Simulation summary

Calculations on the (001) surface of KCN in Pmmn (21.1 Å film) with GGA-PBEsol yield an ionization energy of 6.37 eV.

With GGA-PBEsol, we obtain for orthorhombic SnCaBa (010) in Pnma (film thickness 10.5 Å) an ionization energy of 2.95 eV.

Calculations on a free-standing 2D crystal of orthorhombic WSeTe in Pmmn (2-layer slab) with rVV10 yield an ionization energy of 4.91 eV.

Calculations on the (10-11) surface of SrCa8Bi6 in R-3 (14.8 Å film) with r²SCAN yield an ionization energy of 3.47 eV.